Calculated properties

Q: What does DFT-PBE give for the N_i^{×} defect in TiTaC2 in R-3m (calculated in a cell of 28 atoms)?
A: The density of states within about 0.4 eV of the Fermi level is 0.268 states/eV per atom.